DFT results

According to LDA on r2SCAN+rVV10 geometries, a shorted capacitor of wurtzite Ga0.67Sc0.33N (0001) between Zr-ended ZrN(111) electrodes (8 cation planes thick, ordered alloy with zigzag chains of the rarer cation, rock-salt ZrN strained to fit the film, single domain) (remark: not checked against measurements; an interface reacted; carriers spilled into the film in r2SCAN+rVV10, so barriers and fields reflect a pinned band edge, not the interface) has an out-of-plane E-field in the film (negative if depolarizing) of 6.7 MV/cm.
According to RPBE on r2SCAN+rVV10 geometries, the IrO₂/o-Hf₀.₅Zr₀.₅O₂/IrO₂ stack in short circuit ((001)-oriented Pca2_1 film, O-terminated (100) electrodes) (8 cation planes thick, ordered alloy, rutile IrO2 strained to fit the film, abrupt single-domain model, polarization counted from cubic fluorite, with 1 O added for each outermost cation at its top interface, polarized toward the top interface) (remark: not checked against measurements; carriers spilled into the film in r2SCAN+rVV10, so barriers and fields reflect a pinned band edge, not the interface) has an out-of-plane E-field in the film (negative if depolarizing) of 7.4 MV/cm.
According to LDA on r2SCAN+rVV10 geometries, the short-circuited Ru(0001)/Pca2_1-Hf₀.₅Zr₀.₅O₂(111)/Ru(0001) heterostructure (6 cation planes thick, ordered alloy, hcp Ru strained to fit the film, abrupt single-domain model, polarization counted from cubic fluorite, with Sn in place of all the outermost cations at its top interface, polarized toward the top interface) (remark: not checked against measurements) has an out-of-plane E-field in the film (negative if depolarizing) of 2.3 MV/cm.
At the LDA on r2SCAN+rVV10 geometries level, the short-circuited W(110)/Pca2_1-Hf₀.₅Zr₀.₅O₂(001)/W(110) heterostructure (8 cation planes thick, ordered alloy, bcc W strained to the oxide's in-plane lattice, abrupt single-domain model, P relative to fluorite (cubic), top W electrode with its interface plane replaced by Nb, P away from the top interface) (remark: not checked against measurements) shows an out-of-plane E-field in the film (negative if depolarizing) of 4.4 MV/cm.